Simulation summary

Formula; Space group; Case; Functional; Result
Ir2Pt (0001) surface; P-3m1, No. 164; 13.4 Å thick layer; DFT-r2SCAN; "average nearest-neighbour interatomic distance 2.707 Å; film thickness measured between the outermost atomic centers 11.10 Å; minimum nearest-neighbour distance 2.677 Å"
BaPdNiZn; R3m; (11-20) surface, 6.5 Å film; DFT-r2SCAN; "average nearest-neighbour interatomic distance 2.571 Å; film thickness measured between the outermost atomic centers 5.065 Å; minimum nearest-neighbour distance 2.411 Å"
CrIr4; -; (110) film, about 8 Å thick ({210} on the underlying cubic axes), with Au for the outermost Ir; DFT-PBEsol; "average nearest-neighbour interatomic distance 2.640 Å; geometric thickness (center to center of the outermost atoms) 7.776 Å; shortest interatomic distance between a substituted site and the remainder of the film 2.712 Å"
Fr5Br4I (100) surface; Immm, No. 71; 7.9 Å thick layer; DFT-HSE06; "average nearest-neighbour interatomic distance 3.678 Å; film thickness measured between the outermost atomic centers 5.612 Å; minimum nearest-neighbour distance 3.631 Å"
RuPt4Pd3 (100) surface; I4/mmm, No. 139; 5.8 Å thick layer; DFT-r2SCAN; "average nearest-neighbour interatomic distance 2.697 Å; film thickness measured between the outermost atomic centers 4.000 Å; minimum nearest-neighbour distance 2.655 Å"
La2CuAl6Si4; R-3m; (10-11) surface, 10.8 Å film; DFT-r2SCAN; "average nearest-neighbour interatomic distance 2.552 Å; film thickness measured between the outermost atomic centers 9.954 Å; minimum nearest-neighbour distance 2.392 Å"
TiNb2Mo6 (010) surface; P-1, No. 2; 13.3 Å thick layer; DFT-r2SCAN; "average nearest-neighbour interatomic distance 2.650 Å; film thickness measured between the outermost atomic centers 11.24 Å; minimum nearest-neighbour distance 2.576 Å"
Na2UO4 (100) surface; Pbam, No. 55; 14.2 Å thick layer; DFT-HSE06; "average nearest-neighbour interatomic distance 2.099 Å; film thickness measured between the outermost atomic centers 13.57 Å; minimum nearest-neighbour distance 1.865 Å"
Y2ZrSb3 (100) surface; I4/mmm, No. 139; 8.5 Å thick layer; DFT-r2SCAN; "average nearest-neighbour interatomic distance 2.947 Å; film thickness measured between the outermost atomic centers 6.844 Å; minimum nearest-neighbour distance 2.834 Å"
WReS3Se; Cm, No. 8; isolated sheet, 2 ML; r2SCAN+D3(BJ); "average nearest-neighbour interatomic distance 2.403 Å; geometric thickness (center to center of the outermost atoms) 9.675 Å; mean spacing of neighbouring layers 6.304 Å"
Pt5NiCu6; Immm; (001) surface, 11.4 Å film; DFT-PBEsol; "average nearest-neighbour interatomic distance 2.557 Å; film thickness measured between the outermost atomic centers 9.477 Å; minimum nearest-neighbour distance 2.519 Å"
Hf2ZrC3 (110) surface; I4/mmm, No. 139; 6.9 Å thick layer; DFT-r2SCAN; "average nearest-neighbour interatomic distance 2.271 Å; film thickness measured between the outermost atomic centers 4.633 Å; minimum nearest-neighbour distance 2.228 Å"
Sc3Rh (110) surface; Pnma, No. 62; 7.8 Å thick layer; DFT-r2SCAN; "average nearest-neighbour interatomic distance 2.564 Å; film thickness measured between the outermost atomic centers 6.429 Å; minimum nearest-neighbour distance 2.470 Å"
Zr2N2Se (10-11) surface; P63/mmc, No. 194; 12.2 Å thick layer; DFT-HSE06; "average nearest-neighbour interatomic distance 2.194 Å; film thickness measured between the outermost atomic centers 11.44 Å; minimum nearest-neighbour distance 1.866 Å"
Rh; -; (001) film, about 9 Å thick, with Ru for the outermost Rh; DFT-PBEsol; "average nearest-neighbour interatomic distance 2.611 Å; geometric thickness (center to center of the outermost atoms) 7.429 Å; shortest interatomic distance between a substituted site and the remainder of the film 2.594 Å"
Pb7Se6Te (100) surface; C2/m, No. 12; 13.6 Å thick layer; DFT-HSE06; "average nearest-neighbour interatomic distance 2.865 Å; film thickness measured between the outermost atomic centers 12.61 Å; minimum nearest-neighbour distance 2.771 Å"
Ag4TeO5 (001) surface; I4/m, No. 87; 3.9 Å thick layer; DFT-r2SCAN; "average nearest-neighbour interatomic distance 2.021 Å; film thickness measured between the outermost atomic centers 2.372 Å; minimum nearest-neighbour distance 1.820 Å"
SrAgZnSi2 (100) surface; I-4m2, No. 119; 8.5 Å thick layer; DFT-r2SCAN; "average nearest-neighbour interatomic distance 2.598 Å; film thickness measured between the outermost atomic centers 6.604 Å; minimum nearest-neighbour distance 2.336 Å"
Sr2MgBi2; Cmc21; (100) surface, 7.3 Å film; DFT-HSE06; "average nearest-neighbour interatomic distance 3.065 Å; film thickness measured between the outermost atomic centers 5.418 Å; minimum nearest-neighbour distance 2.861 Å"
Sr2PtIn6; P-3m1; (10-10) surface, 11.4 Å film; DFT-r2SCAN; "average nearest-neighbour interatomic distance 2.928 Å; film thickness measured between the outermost atomic centers 9.504 Å; minimum nearest-neighbour distance 2.750 Å"
Rh8Ni (110) surface; I4/mmm, No. 139; 22.5 Å thick layer; DFT-r2SCAN; "average nearest-neighbour interatomic distance 2.627 Å; film thickness measured between the outermost atomic centers 20.59 Å; minimum nearest-neighbour distance 2.570 Å"
Cs2PoI6; Fm-3m; (111) surface, 20.3 Å film; DFT-HSE06; "average nearest-neighbour interatomic distance 3.251 Å; film thickness measured between the outermost atomic centers 17.38 Å; minimum nearest-neighbour distance 2.978 Å"
NbPt6Ni2 (001) surface; C2/m, No. 12; 11.5 Å thick layer; DFT-r2SCAN; "average nearest-neighbour interatomic distance 2.636 Å; film thickness measured between the outermost atomic centers 9.616 Å; minimum nearest-neighbour distance 2.599 Å"
Pb3SnS4 (010) surface; C2/m, No. 12; 4.1 Å thick layer; DFT-r2SCAN; "average nearest-neighbour interatomic distance 2.670 Å; film thickness measured between the outermost atomic centers 2.189 Å; minimum nearest-neighbour distance 2.603 Å"